HISS predicts that a (110) slab of vanadium nitride in I41md, tetragonal (4.7 Å film) has a calculated bandgap of 1.39 eV. As measured, bulk VN (NaCl type, Fm-3m) has a band gap of 0 eV (a metal, no gap).
HISS predicts that a (110) slab of ordered CoGa0.75Al0.25 in P4/mmm, tetragonal (10.0 Å film) has a calculated bandgap of 0.00 eV.
hybrid DFT (HSE06) predicts that a (010) slab of Mo4TaTi in Cmmm, orthorhombic (19.1 Å film) has a calculated bandgap of 0.00 eV.
HISS gives a (010) slab of ordered NaCl0.8Br0.2 in C2/m, monoclinic (8.0 Å film) a calculated bandgap of 5.86 eV.
hybrid DFT (HSE06) gives a (001)-oriented slab of Ag4Cu (about 11 Å thick ({103} on the underlying tetragonal axes), with Zn for the outermost Ag) a calculated bandgap of 0.00 eV.
r²SCAN+SOC predicts that a (10-10) slab of AsRhTi in P-62m, hexagonal (16.7 Å film) has a calculated bandgap of 0.00 eV.
hybrid DFT (HSE06) predicts that Fe2Pd6Ag in C2/m has a calculated bandgap of 0.00 eV.
HISS gives a (001) slab of F4Fr5H in I4/m, tetragonal (6.1 Å film) a calculated bandgap of 3.58 eV.
rev-vdW-DF2 gives alpha-tin monoxide in P4/nmm, tetragonal a calculated bandgap of 0.21 eV. As measured, it has a band gap of 0.7 eV (indirect, optical absorption).
hybrid DFT (HSE06) gives a (110) film of Ta8Zn (about 14 Å thick) a calculated bandgap of 0.00 eV.
hybrid DFT (HSE06) predicts that K4InBr2Cl3 in C2/m has a calculated bandgap of 4.06 eV.
DFT-PBEsol predicts that a (110) slab of FeMo4Nb5 in P4/mmm, tetragonal (9.0 Å film) has a calculated bandgap of 0.00 eV.
hybrid DFT (HSE06) predicts that a (110)-oriented slab of GaYZr2 (about 8 Å thick (on the ordered crystal's own axes)) has a calculated bandgap of 0.00 eV.
DFT (r2SCAN) gives the (110) surface of Mg2TaN3 in C2/c (14.9 Å film) a calculated bandgap of 2.25 eV.
r²SCAN+D4 gives an ultrathin sheet of Ga5InS2Te4 in Cm, monoclinic (2 layers) a calculated bandgap of 1.56 eV.
DFT (r2SCAN) gives a (110) slab of AsCa2PSn2 in P4mm, tetragonal (11.8 Å film) a calculated bandgap of 0.00 eV.
rev-vdW-DF2 predicts that the (10-10) surface of MgY2Rh3 in P-3m1 (12.1 Å film) has a calculated bandgap of 0.00 eV.
hybrid DFT (HSE06) predicts that a (010) slab of CdMgSe3Zn in Imm2, orthorhombic (6.2 Å film) has a calculated bandgap of 2.74 eV.
TASK gives the (110) surface of La2YNi in Pnma (8.6 Å film) a calculated bandgap of 0.00 eV.
DFT-PBEsol gives the (010) surface of Y2CoSi2 in C2/m (6.1 Å film) a calculated bandgap of 0.00 eV.
DFT (r2SCAN) gives a (10-10) slab of Ca3STe2 in P63/mmc, hexagonal (11.0 Å film) (remark: doubtful: the cells may differ in a second way, such as a distortion that only some of them made, so their differences needn't come from the stated change) a calculated bandgap of 0.71 eV.
DFT-PBEsol gives a (100) slab of Ni2RuW in I-4m2, tetragonal (7.4 Å film) a calculated bandgap of 0.00 eV.
HISS predicts that SSeTlY in P63mc, hexagonal has a calculated bandgap of 2.07 eV.
HISS gives AgO6V2 in P-1, triclinic a calculated bandgap of 2.77 eV.
DFT-PBEsol predicts that a (010)-oriented slab of AgCa6Pt5 (about 7 Å thick ({110} on the underlying cubic axes), with Sr for the outermost Ca) has a calculated bandgap of 0.00 eV.
hybrid DFT (HSE06) gives In4IrRh2 in R-3m, rhombohedral a calculated bandgap of 0.00 eV.
PBE0-1/3 predicts that CuSbS3 in C2/m has a calculated bandgap of 2.71 eV.
r²SCANh predicts that Cs2Ga2OP2 in C2/m, monoclinic has a calculated bandgap of 2.09 eV.
WC gives BaSbTl in P63mc, hexagonal a calculated bandgap of 0.77 eV.
hybrid DFT (HSE06) gives the (110) surface of Fe4Rh5Zn in P4/mmm (8.4 Å film) a calculated bandgap of 0.00 eV.
DFT-PBEsol predicts that AsBaCaCdP in Cmc21, orthorhombic has a calculated bandgap of 0.78 eV.
hybrid DFT (HSE06) predicts that a (101) slab of ordered Zr0.8Ti0.2Zn in P4/mmm, tetragonal (12.7 Å film) has a calculated bandgap of 0.00 eV.